With RPBE on rescaled r²SCAN geometries, we obtain for a free-standing 1.53 nm thick (111) film of Al2Sc (Fd-3m) (13 atomic layers, both faces Al-terminated and cut 1.64 Å above the next Sc layer) a density of states at the Fermi level of 0.504 states/(eV atom).
Calculations on 3C-SiC (F-43m) with Pb on 3.12% of the C sites (1.5×10²¹ cm⁻³) (periodic array of neutral dopants, at the undoped r2SCAN lattice, no spin-orbit coupling) with r2SCAN meta-GGA (remark: not checked against measurements; the valence band edge is ill-defined) yield a theoretical mean energy of the lowest impurity band in the gap (above the valence band edge) of 0.66 eV, a theoretical bottom of the lowest impurity band in the gap (above the valence band edge) of 0.49 eV, a theoretical top of the lowest impurity band in the gap (above the valence band edge) of 1.21 eV, a filling of the lowest impurity band in the gap of 100 %, a share on Pb of the lowest impurity band in the gap of 32 % and a share on Pb's neighbors of the lowest impurity band in the gap of 22 %.
With HSE06-D3(BJ)//r²SCAN+rVV10, we obtain for the ligand transfer F* + TiCl4 → Cl* + TiFCl3, which hands Cl to a top Hf atom (originally bonded to 6 F; already with 1 Cl in place of as many F) on HfF4(100) (1.52 nm² cell) (remark: not checked against measurements) an energy of the most strongly bound state found (relative to the separated reactants) of -0.80 eV and a reaction energy (from the most strongly bound state found to the separated products) of 1.05 eV.
With r²SCAN ΔSCF on r²SCAN+rVV10 geometries, we obtain for a surface N atom (bonded to 2 H and Ga, and to Ga of the adsorbate; donating an H bond to N; level with the adsorbate-free surface's top heavy atom) beside the adsorbed product of the step N-H* + GaMe3 → N-GaMe2* + CH4 on GaN(10-10) with 1 ML of NH2 on Ga and 1 ML of H on N (1 ML = one per top-layer atom of that element) (at a coverage of 1.01/nm²) (remark: its lab check passed, but had no case like this; the product may have lower forms) a core-level N 1s binding energy (from the vacuum level of the adsorbate-free surface, calibrated to one measured line) of 402.76 eV, a core-level N 1s binding-energy shift (relative to the substrate's own line) of 1.69 eV, an initial-state part of the N 1s shift (relative to the substrate's own line) of 0.48 eV and a final-state (screening) part of the N 1s shift (relative to the substrate's own line) of 1.21 eV.
With transition-state theory with Eckart tunneling on PBE0-D3(BJ)//ωB97X-D3(BJ), we obtain for the gas-phase oxidative addition of CH3OH to MoI4 to form MoH(CH3O)I4 (remark: the same calculation in ωB97M-V missed its lab check on rates; spin-contaminated; needs a change of spin, so may be far slower; may be far slower at low pressure; a path in another spin may be far faster) a log10 of the rate constant in cm³ molecule⁻¹ s⁻¹ (100 °C, singlet path, high-pressure limit) of -38.8, a log10 of the rate constant in cm³ molecule⁻¹ s⁻¹ (200 °C, singlet path, high-pressure limit) of -33.4, a log10 of the rate constant in cm³ molecule⁻¹ s⁻¹ (300 °C, singlet path, high-pressure limit) of -29.9 and a log10 of the rate constant in cm³ molecule⁻¹ s⁻¹ (400 °C, singlet path, high-pressure limit) of -27.4.
With RPBE, we obtain for Ni3Si (Pm-3m) (L12 structure, in shear on (111) along [11-2], other stresses relaxed) (remark: not checked against measurements; in r2SCAN an instability sets in before the peak) an engineering shear strain at the peak stress of 15.9 %.
With r2SCAN meta-GGA, we obtain for an O atom (bonded to 4 Zn; 3.52 Å from the defect) at interstitial H (charge -1; as H on metal; nearest metals Zn at 1.6 Å, Zn at 1.8 Å, Zn at 3.0 Å, Zn at 3.0 Å and Zn at 3.2 Å) in amorphous Ga-Zn oxide (Ga:Zn = 1:5) (remark: not checked against measurements; a learned potential made the glass; usually not the lowest form at this charge; without the cell's charged background, about 0.2 eV higher per unit of positive charge; with the core hole its sign may differ) an initial-state O 1s binding-energy shift (relative to its element's mean in the defect-free film) of -0.31 eV and an initial-state O 1s binding-energy shift (relative to the same atom without the defect) of -0.23 eV.
With r²SCAN+rVV10, we obtain for one NH3 molecule in amorphous TiSi2O6 (at one cell's lowest site, centred 2.16 Å from the nearest atom of the undisturbed glass, closest contact N to Ti 2.27 Å, at rest) (remark: a learned potential made the glass; bonds of the glass change) a harmonic wavenumber of the guest with the glass held still (highest mode) of 3520 cm-1, a harmonic wavenumber of the guest with the glass held still (2nd highest mode) of 3480 cm-1, a harmonic wavenumber of the guest with the glass held still (3rd highest mode) of 3400 cm-1, a harmonic wavenumber of the guest with the glass held still (4th highest mode) of 1640 cm-1, a harmonic wavenumber of the guest with the glass held still (5th highest mode) of 1620 cm-1 and a harmonic wavenumber of the guest with the glass held still (6th highest mode) of 1220 cm-1.
Calculations on La replacing Zr next to a vacancy on the O sublattice in zircon-type ZrSiO4 (charge -2, spin 1/2, about Cs symmetry, nucleus: O with 1 Si at 1.62 Å, 1 Zr at 2.10 Å and 1 La at 2.47 Å, 5.19 Å from the atom with the most spin, mean of 2 alike) with HSE06 hybrid DFT yield a net p spin on the atom (in its PAW sphere) of 0.005 electrons.
With PBEsol on rescaled r²SCAN geometries, we obtain for an isolated [0001] nanowire with a diameter of 0.98 nm, made of Al3Ir (P63/mmc) (38-atom Al28Ir10 repeat unit) (remark: this method missed its lab check on elements' work functions; partly reconstructed from the ideal cut; run without spin, though it may be magnetic) a work function of 4.41 eV.
Calculations on GaP (space group F-43m) doped with 3.9×10²⁰ cm⁻³ Sn occupying 1.56% of the Ga sublattice (periodic charge-neutral doping, pristine r2SCAN lattice constants) with r2SCAN meta-GGA (remark: the same calculation in HSE06 missed its lab check) yield a change from spin-orbit coupling in the optical effective mass (undoped host with as many electrons in rigid bands) of 0.0 %.
Calculations on the band of the bend of OH bonded to Hf and Si (one mode per cell) at the reacting site after the step O-HfI3* + H → O-HfI2* + HI (earlier: HfI4 binds at O-H and loses I as HI) on Q³ α-cristobalite SiO2(101) surface (4.9 SiOH nm⁻²) (lateral cell size 1.6 nm²) with DFT (PBEsol) (remark: not checked against measurements; the product may have lower forms) yield an infrared intensity (per cell, field normal to the surface) of 92 km/mol.
With DFT (PBEsol), we obtain for vacancy-compensated Sr-doped Hf0.5Zr0.5O2 in the antipolar Pbca structure, 3.12% Sr on cation sites, 1.56% V_O on O sites (polar-phase (001) in-plane lattice, ε∥ = -1%, this phase in its lowest-energy epitaxial orientation, single quasirandom Zr16Hf15SrO63 supercell) (remark: not checked against measurements) an energy relative to the polar Pca21 film of -17.8 meV per formula unit.
Calculations on a Ga atom (bonded to 4 O; 3.91 Å from the defect) at an O vacancy holding two H (charge 0; as two H on metals; the missing O was bonded to 2 Ga and 1 Zn; nearest metals Ga at 1.7 Å, Ga at 2.9 Å, Ga at 3.1 Å, Zn at 3.6 Å and Ga at 3.7 Å) in amorphous oxide of Ga and Zn in the atomic ratio 1:1 with r2SCAN meta-GGA (remark: such values missed their lab check; a learned potential made the glass; includes a lasting rearrangement of the glass) yield a quadrupole coupling C_Q of ⁷¹Ga of -12.1 MHz and a field-gradient asymmetry η of 0.30.
Calculations on the reaction AlMe2* → AlMe* + Me* (further dissociation; following AlMe3 → AlMe2* + Me*; the grafted Al is bonded to two O and one Zn of the surface) on clean ZnO(10-10) (wurtzite) (1.34 nm² slab cell) with transition-state theory on r²SCAN+rVV10 (remark: not checked against measurements) yield a log10 of the rate constant of crossing the barrier in s⁻¹ (100 °C) of 6.1, a log10 of the rate constant of crossing the barrier in s⁻¹ (200 °C) of 7.8, a log10 of the rate constant of crossing the barrier in s⁻¹ (300 °C) of 8.9 and a log10 of the rate constant of crossing the barrier in s⁻¹ (400 °C) of 9.7.
Calculations on a surface Cu atom (bonded to 2 H and O, and to C of the adsorbate; 0.6 Å below the adsorbate-free surface's top heavy atom) beside reacted AlMe2(OiPr) (split into C4H10AlO (on Cu and O) and CH3 (on O)) on clean Cu2O(111) (at a coverage of 0.81/nm²) with r²SCAN on r²SCAN+rVV10 geometries (remark: another termination may be more stable; the surface is metastable, as it has a lower form; includes a rearrangement of the slab; other products may be lower) yield a Bader charge of Cu (ground state) of 0.54 e and a Bader charge of Cu (with the core hole, counting its charge) of 1.08 e.
Calculations on Ni replacing Si in zinc-blende Si0.5Ge0.5 (F-43m) (an ordered alloy, charge -2, spin 1, about C3v symmetry, nucleus: Si with 4 Ge at 2.37 to 2.41 Å, 3.84 Å from the atom with the most spin, mean of 3 alike) with DD-PBE0 on HSE06 geometries yield a net spin on the atom (in its Voronoi cell) of 0.018 electrons.
With r2SCAN meta-GGA, we obtain for interstitial O in amorphous In-Ga oxide (In:Ga = 1:1) (at a site where it rests at charge 0 as a peroxide ion, with O bonded to Ga at 2.00 Å, In at 2.16 Å, and O bonded to In at 2.22 Å, In at 2.34 Å, In at 2.53 Å) (remark: a learned potential made the glass; not checked against measurements, and a related check on crystals missed; a single hole may be bound too weakly; one site in one model; includes a lasting rearrangement of the glass) a transition level below conduction band (0/-1) of 0.60 eV, a transition level below conduction band (-1/-2) of 1.42 eV, a transition level above valence band (0/-1) of 1.14 eV and a transition level above valence band (-1/-2) of 0.32 eV.
Calculations on Bi replacing Te in zinc-blende CdTe with HSE06 hybrid DFT (remark: not checked against measurements) yield a highest stable charge of 1 e and a lowest stable charge of -1 e.
Calculations on Y replacing Ge in quartz-type GeO2 (charge -1, atom: Ge with 4 O at 1.70 to 1.78 Å, 3.4 Å from the defect) with HSE06 ΔSCF on r²SCAN geometries (remark: such values missed their lab check) yield a core-level Ge 2p binding-energy shift (relative to the perfect crystal) of -1.12 eV.
Calculations on B replacing Zn in ordered Mg0.25Zn0.75Se (P-43m) (ordered alloy) with r²SCAN with HSE06 band edges (remark: a charge may not be stable; a further charge may be stable; this method missed its lab check) yield a highest stable charge of 1 e and a lowest stable charge of -1 e.
With r2SCAN meta-GGA, we obtain for a Ga atom (bonded to 4 O; 2.80 Å from the defect) at interstitial H (charge -1; as a hydroxyl; nearest metals In at 2.7 Å, Zn at 2.7 Å, Ga at 2.8 Å, Zn at 2.8 Å and Zn at 3.3 Å) in amorphous 5:1:6 indium-gallium-zinc oxide (remark: such values missed their lab check; a learned potential made the glass; it may ionize in a larger cell; metals trap two of the electrons, and in HSE06 such forms are almost never as stable as charge +1) a quadrupole coupling C_Q of ⁷¹Ga of 17.7 MHz and a field-gradient asymmetry η of 0.52.
Calculations on the reaction B(C2H5)2* → BH(C2H5)* + C2H4(g) (β-hydride elimination; the group's β H atom goes to the B atom that bore the alkyl) at the two atoms of one dimer (Si-B(C2H5)2 and Si-H) on otherwise H-covered Si(001)-2×1 (2.36 nm² cell) with HSE06-D3(BJ)//r²SCAN+rVV10 with a ωB97M-V cluster correction (remark: not checked against measurements; a lower path may exist; no saddle was found) yield an activation barrier of 1.64 eV.
Calculations on substitutional P at the S site in a freestanding 2H-WS2 monolayer under a compressive biaxial strain of 2% with rev-vdW-DF2 (remark: depends on the cell's size; a carrier spreads over the cell; a lower bound, as the guest's own compounds aren't counted; not checked against measurements) yield a formation energy when neutral (W-rich, with P from black P) of 0.84 eV and a formation energy when neutral (S-rich, with P from black P) of 2.06 eV.